DFT results

r2SCAN+rVV10 run on Si2H6 on anatase TiO2(101) after fluorination to 5.2 terminal and 5.2 bridging F per nm², coverage 0.86 × 10¹⁴ cm⁻², molecular state (remark: at best metastable, as a reacted form is lower in r2SCAN+rVV10) finished: nearest nonbonded approach of adsorbate Si to surface F = 3.26 Å, largest Δd(Si-Si) on adsorption = 0.003 Å, largest change in Si-H bond length on adsorption = 0.002 Å